When orthorhombic Y3Ru2Rh (space group Cmmm, no. 65) is calculated with r²SCAN, the average QTAIM charge of Y is 1.54 e, the average QTAIM charge of Ru is -1.54 e and the average QTAIM charge of Rh is -1.52 e.
We ran r²SCAN on rhombohedral YbAmO4 (space group R-3m, no. 166) and found that its average QTAIM charge of Yb is 2.19 e, its average QTAIM charge of Am is 2.47 e and its average QTAIM charge of O is -1.16 e.
When rhombohedral Rb3H6TeO6Cl3 (space group R-3c, no. 167) is calculated with r²SCAN, the average QTAIM charge of Rb is 0.88 e, the average QTAIM charge of H is 0.61 e, the average QTAIM charge of Te is 3.48 e, the average QTAIM charge of Cl is -0.81 e and the average QTAIM charge of O is -1.23 e.
When Y2Ni2Zn (space group C2/c) is calculated with r²SCAN, the average QTAIM charge of Y is 1.51 e, the average QTAIM charge of Ni is -1.17 e and the average QTAIM charge of Zn is -0.68 e.